First-principles data

We ran rev-vdW-DF2 on subsurface interstitial P under the Co/Si-terminated CoSi2(110) surface (1.2 P atoms/nm², most stable site 2.15 to 4.3 Å deep) and found that its P z-coordinate relative to the top atoms of the clean slab (positive towards vacuum) is -3.17 Å, its P–Co NN distance is 2.21 Å, its P–Si NN distance is 2.23 Å and its P Bader charge is -0.83 e.
We ran rev-vdW-DF2 on interstitial phosphorus beneath the stepped Ir(211) surface (areal phosphorus concentration 1.4 nm⁻², lowest-energy configuration with the atom 2.15–4.3 Å below the surface) (remark: metastable, as a structure with a displaced host atom lies over 1 eV lower) and found that its P z-coordinate relative to the top atoms of the clean slab (positive towards vacuum) is -3.60 Å, its P–Ir NN distance is 2.19 Å and its P Bader charge is 0.65 e.